{"formula": "amorphous gallium-zinc oxide (1:1 Ga:Zn)", "case": "Zn atom (bonded to 4 O at 1.91 to 1.98 Å), melt-quench model no. 8, without defects", "xc": "r2SCAN with semicore states", "remark": "such values missed their lab check; a learned potential made the glass", "quadrupole coupling C_Q of ⁶⁷Zn [MHz]": 13.4}
{"formula": "dissociation of adsorbed (CH3)3CNH2 into adsorbed (CH3)3CNH and H on F-precovered Mo(110) (10.7 F atoms per nm²)", "case": "surface cell area 1.12 nm²", "xc": "harmonic transition-state theory on RPBE//rev-vdW-DF2", "remark": "the layer rearranges into a higher form than its reference, and a lower one may exist; the layer has a lower arrangement that the search missed; may be too fast, as any rise to the separated fragments isn't counted", "log10 of the forward rate constant in s⁻¹ (200 °C)": -0.3, "log10 of the forward rate constant in s⁻¹ (300 °C)": 2.0, "log10 of the forward rate constant in s⁻¹ (400 °C)": 3.6}
{"formula": "surface reaction CH3N_ads → CH3_ads + N_ads on single-crystal Pt(111)", "xc": "harmonic transition-state theory on optB88-vdW//rev-vdW-DF2", "remark": "the same calculation in rev-vdW-DF2 missed its lab check on barriers", "log10 of the forward rate constant in s⁻¹ (200 °C)": -5.0, "log10 of the forward rate constant in s⁻¹ (300 °C)": -1.8, "log10 of the forward rate constant in s⁻¹ (400 °C)": 0.5, "log10 of the backward rate constant in s⁻¹ (300 °C, per site at unit coverages)": 0.2}
{"formula": "amorphous indium-gallium oxide (3:1 In:Ga)", "case": "O atom (bonded to 4 In; 2.83 Å from the defect) at an O vacancy (charge 0; the missing O was bonded to 2 In and 2 Ga; nearest metals Ga at 1.5 Å, Ga at 1.7 Å, In at 2.5 Å, In at 2.7 Å and In at 3.6 Å)", "xc": "HSE06 on r2SCAN geometries", "remark": "such values missed their lab check; a learned potential made the glass", "quadrupole coupling C_Q of ¹⁷O [MHz]": 1.59}
{"formula": "As on Ga's site with added H near the interface of Al2O3 on As-terminated In0.5Ga0.5As(001)", "case": "2.3 Å inside the In0.5Ga0.5As from interface 1, where its top As-terminated (001) surface meets Al2O3", "xc": "r2SCAN", "remark": "one site in one model; not checked against measurements", "passivation reaction energy (negative if exothermic) exchanging atoms with H2 molecules (Fermi level at mid-gap of In0.5Ga0.5As) [eV]": -0.12}
{"formula": "monoclinic HfO2", "sg": "P21/c", "case": "Sc on Hf's site, charge +1, spin 1, about C1 symmetry, nucleus: O with 3 Hf at 2.04 to 2.14 Å, 2.71 Å from the atom with the most spin", "xc": "HSE06", "remark": "a lower, rearranged state exists", "net p spin on the atom (in its PAW sphere) [electrons]": 0.034}
{"formula": "LaF3(0001)", "case": "ligand transfer F* + Al(C2H5)3 → C2H5* + AlF(C2H5)2, which hands C2H5 to a top La atom (originally bonded to 9 F), 1.33 nm² cell", "xc": "RPBE//r2SCAN+rVV10", "remark": "not checked against measurements", "adsorption energy before reaction (negative if bound) [eV]": 0.01, "reaction energy (from the separated reactants to the separated products) [eV]": 1.20, "reaction energy (from the separated reactants to the adsorbed products, before desorption) [eV]": 1.11, "desorption energy of the gaseous product [eV]": 0.08}
{"formula": "the gas-phase protolysis RhF6 + HN(CH3)2 → Rh(N(CH3)2)F5 + HF", "xc": "PW6B95-D3(BJ)//ωB97X-D3(BJ)", "remark": "the same calculation in ωB97M-V missed its lab check on transition metals' reaction enthalpies; spin-contaminated", "reaction enthalpy at 298 K [kJ/mol]": -284.0}
{"formula": "wurtzite AlN", "sg": "P63mc", "case": "Be on Al's site next to Mg on Al's site, in its lowest form at each charge", "xc": "DD-r2SCAN", "remark": "its two charges lie on unlike sites or axes; not checked against measurements", "transition level above valence band (0/-1) [eV]": 1.29, "pressure coefficient of the transition level's height above the valence band (0/-1) [meV/GPa]": -18, "pressure coefficient of the transition level's depth below the conduction band (0/-1) [meV/GPa]": 61}
{"formula": "adsorbate-free W2N(001) (tetragonal, β-Mo2N prototype)", "case": "ordered monolayer of the thiol C10H5F17S (R-SH → RS* + ½ H2, R = 1H,1H,2H,2H-perfluorodecyl)", "xc": "r2SCAN+rVV10 on rev-vdW-DF2 geometries", "remark": "not checked against measurements; the uncoated surface has a lower, rebuilt form; a small difference, which magnifies errors", "reaction energy per added molecule (on going from 2.18 to 2.73 per nm², negative if favourable) [eV]": -3.4, "reaction energy per added molecule (on going from 2.73 to 3.64 per nm², negative if favourable) [eV]": -3.2}
{"formula": "gas-phase dissociative electron attachment e⁻ + InCl2(hfac) → InCl(hfac)⁻ + Cl", "case": "hfac: hexafluoroacetylacetonato", "xc": "ωB97M-V//ωB97X-D3(BJ)", "remark": "not checked against measurements", "thermochemical threshold energy at 0 K [eV]": 0.35}
{"formula": "4H-SiC", "sg": "P63mc", "case": "Cl on C's site next to Sc on Si's site, 4H polytype, charge -2, C1 symmetry, atom: the defect's Cl, with 3 Si and 1 Sc as neighbours", "xc": "r2SCAN", "on-site force constant (stiffest axis, with all other atoms held) [eV/Å²]": 17.3, "on-site force constant (middle axis, with all other atoms held) [eV/Å²]": 12.1, "on-site force constant (softest axis, with all other atoms held) [eV/Å²]": 7.09}
{"formula": "F on N's site with added H near the interface of SiO2 on the polar faces of GaN", "case": "SiO2/GaN interface 1, gallium-polar (0001) orientation of the GaN, 3.2 Å into the GaN", "xc": "HSE06", "remark": "one site in one model; a metastable level; an unsure charge correction; its depth differs with its charge; this method missed its lab check", "transition level above valence band of GaN (+3/+2) [eV]": 2.93}
{"formula": "Ga-site-doped GaSb (F-43m) with 5.5×10²⁰ Mg atoms per cm³ (3.12% of that sublattice)", "case": "ordered array of charge-neutral dopants, undoped lattice constants from r2SCAN+rVV10", "xc": "r2SCAN", "remark": "the same calculation in HSE06 missed its lab check", "change from spin-orbit coupling in the optical effective mass (undoped host with as many holes in rigid bands) [%]": 27}
{"formula": "rhombohedral lanthanum aluminate", "sg": "No. 167", "case": "Sb incorporated on the Al sublattice (Sb_Al), charge 0, atom: O with 1 Al at 1.88 Å, 1 Sb at 2.08 Å and 4 La at 2.50 to 3.02 Å, 2.1 Å from the defect", "xc": "r2SCAN ΔSCF", "remark": "such values missed their lab check", "core-level O 1s binding-energy shift (relative to the perfect crystal) [eV]": 0.08, "initial-state part of the O 1s shift (relative to the perfect crystal) [eV]": 0.36, "final-state (screening) part of the O 1s shift (relative to the perfect crystal) [eV]": -0.28}
{"formula": "amorphous indium-zinc oxide (1:2 In:Zn)", "case": "O atom (neighbours Zn at 2.02 Å (which has 4 O), In at 2.14 Å (6 O), In at 2.18 Å (6 O)), melt-quench model no. 5, without defects", "xc": "HSE06 ΔSCF on r2SCAN geometries", "remark": "not checked against measurements; a learned potential made the glass", "core-level O 1s binding-energy shift (relative to its element's mean in the defect-free film) [eV]": 0.02}
{"formula": "CH3C(CH3)NH on the Hf/N-terminated (100) surface of HfN", "xc": "RPBE//rev-vdW-DF2", "remark": "the same calculation in rev-vdW-DF2 missed its lab check on binding energies", "harmonic free energy of adsorption at 10 Pa (200 °C) [eV]": 0.46, "harmonic free energy of adsorption at 10 Pa (300 °C) [eV]": 0.74, "harmonic free energy of adsorption at 10 Pa (400 °C) [eV]": 1.02}
{"formula": "parallel bilayer of CdI2-type ZnBr2 on GaSe sliding from AbbA BcA to AbbA CaB stacking", "case": "stacking written from the bottom layer up, anion sites capitalized, lattice mismatch fully accommodated by strain", "xc": "LDA", "remark": "not checked against measurements", "lattice constant [Å]": 3.686, "change in the electrostatic potential step (vacuum above minus below) [mV]": 37.6, "switchable 2D polarization (half the magnitude of the change in the vertical dipole per area) [pC/m]": 0.166, "sliding barrier (out of AbbA BcA stacking) [meV per unit cell]": 13.03, "sliding barrier per area (out of AbbA BcA stacking) [meV/Å²]": 1.107, "sliding barrier (out of AbbA CaB stacking) [meV per unit cell]": 10.01}
{"formula": "amorphous gallium-zinc oxide (1:5 Ga:Zn)", "case": "O atom (bonded to 1 Ga and 2 Zn; 3.68 Å from the defect) at an O vacancy (charge +2; the missing O was bonded to 1 Ga and 3 Zn; nearest metals Zn at 2.0 Å, Zn at 2.4 Å, Zn at 2.6 Å, Ga at 2.6 Å and Zn at 3.0 Å)", "xc": "HSE06 on r2SCAN geometries", "remark": "such values missed their lab check; a learned potential made the glass", "quadrupole coupling C_Q of ¹⁷O [MHz]": 3.49}
{"formula": "amorphous indium-gallium oxide (1:5 In:Ga)", "case": "O atom (neighbours Ga at 1.82 Å (which has 4 O), Ga at 1.87 Å (5 O), Ga at 2.01 Å (5 O)), defect-free, melt-quenched sample 2, broadened by 1 eV, energy scale aligned to the experimental peak of ZnO", "xc": "r2SCAN with a full core hole", "remark": "not checked against measurements; a learned potential made the glass", "peak cross-section of the O K-edge absorption (1st of 3 peaks) [Mb]": 1.00, "peak cross-section of the O K-edge absorption (2nd of 3 peaks) [Mb]": 0.95, "peak cross-section of the O K-edge absorption (3rd of 3 peaks) [Mb]": 0.38}
{"formula": "amorphous gallium-zinc oxide (2:1 Ga:Zn)", "case": "O atom (bonded to 2 Ga and 1 Zn; 2.85 Å from the defect) at an O vacancy holding one H (charge +1; as H on metal; the missing O was bonded to 3 Ga; nearest metals Ga at 1.7 Å, Ga at 2.1 Å, Ga at 3.0 Å, Ga at 3.0 Å and Zn at 3.1 Å)", "xc": "HSE06 on r2SCAN geometries", "remark": "such values missed their lab check; a learned potential made the glass", "quadrupole coupling C_Q of ¹⁷O [MHz]": -4.83}
{"formula": "HBr-modified Ge(100) (0.8 HBr nm⁻² added to the bare p(2×2) buckled-dimer surface)", "case": "recoil ejection of GeBr from the surface, GeBr group with 3 Ge–Ge bonds to the solid and its Ge at 2.23 Å below the outermost atom, launched as a whole with 7.327 eV along the outward normal, 1.28 nm² surface cell, T = 0 K, single trajectory", "xc": "r2SCAN molecular dynamics", "gain in potential energy (at 181.19 fs) [eV]": 5.50, "gain in potential energy (at 225.19 fs) [eV]": 5.56, "gain in potential energy (at 275.79 fs) [eV]": 5.70}
{"formula": "dissociation of adsorbed HCOOH into adsorbed HCOO and H on CH2CHCH2-precovered Rh(111) (3.0 CH2CHCH2 per nm²)", "case": "surface cell area 1.01 nm²", "xc": "harmonic transition-state theory on RPBE//rev-vdW-DF2", "log10 of the backward rate constant in s⁻¹ (300 °C, per site at unit coverages)": 7.2}
{"formula": "amorphous indium-zinc oxide (2:1 In:Zn)", "case": "O atom (neighbours In at 2.03 Å (which has 6 O), In at 2.07 Å (6 O), In at 2.13 Å (6 O)), defect-free, melt-quenched sample 1, broadened by 1 eV, energy scale aligned to the experimental peak of ZnO", "xc": "r2SCAN with half a core hole", "remark": "such values missed their lab check; a learned potential made the glass", "onset of the O K-edge absorption (where the cross-section reaches 0.25 Mb) [eV]": 531.04, "centroid of the O K-edge absorption (over 528 to 548 eV) [eV]": 538.78, "peak energy of the O K-edge absorption (1st of 4 peaks) [eV]": 533.4, "peak energy of the O K-edge absorption (2nd of 4 peaks) [eV]": 536.7, "peak energy of the O K-edge absorption (3rd of 4 peaks) [eV]": 538.5, "peak energy of the O K-edge absorption (4th of 4 peaks) [eV]": 541.5}